Calculated properties

Task: estimate the PBEsol on r2SCAN+rVV10 geometries result for a perovskite-type BaTiO3/BaSnO3 superlattice with (111) interfaces (layers 2 and 2 cation planes thick, unstressed R-3m cell, pseudo-cubic axes ordered a ≤ b ≤ c) (remark: not checked against measurements; its symmetry isn't settled).
Answer: average a-axis dynamical effective charge of barium 2.78 e, mean Born charge of barium in the b direction 2.78 e, average c-axis Born charge of barium 2.78 e, average a-axis dynamical effective charge of titanium 6.54 e, mean Born charge of titanium in the b direction 6.54 e and average c-axis Born charge of titanium 6.54 e

Q: What does PBEsol on r2SCAN+rVV10 geometries give for a perovskite (BaTiO3)_8 cell with Sc occupying 1 and Nb occupying 1 of the Ti positions (lowest-energy configuration found, zero stress, space group Cm, pseudocubic axes with a ≤ b ≤ c) (remark: not checked against measurements)?
A: The average a-axis dynamical effective charge of barium is 2.77 e, the mean Born charge of barium in the b direction is 2.77 e, the average c-axis Born charge of barium is 2.82 e, the average a-axis dynamical effective charge of titanium is 6.18 e, the mean Born charge of titanium in the b direction is 6.18 e and the average c-axis Born charge of titanium is 5.67 e.

Q: What does PBEsol on r2SCAN+rVV10 geometries give for perovskite BaZrO3 with 1 In for Zr and 1 Nb for Zr in 8 formula units (lowest arrangement found, stress-free, space group P-1, pseudocubic axes a ≤ b ≤ c) (remark: not checked against measurements; its symmetry isn't settled)?
A: The average a-axis dynamical effective charge of barium is 2.75 e, the mean Born charge of barium in the b direction is 2.76 e, the average c-axis Born charge of barium is 2.78 e, the average a-axis dynamical effective charge of zirconium is 6.09 e, the mean Born charge of zirconium in the b direction is 6.10 e and the average c-axis Born charge of zirconium is 6.09 e.

Task: estimate the PBEsol on r2SCAN+rVV10 geometries result for perovskite BaTiO3 with 1 K for Ba and 1 Ta for Ti in 8 formula units (one quasi-random cell, stress-free, space group Cm, pseudocubic axes a ≤ b ≤ c) (remark: not checked against measurements).
Answer: average a-axis dynamical effective charge of barium 2.78 e, mean Born charge of barium in the b direction 2.78 e, average c-axis Born charge of barium 2.79 e, average a-axis dynamical effective charge of potassium 1.22 e, mean Born charge of potassium in the b direction 1.22 e and average c-axis Born charge of potassium 1.20 e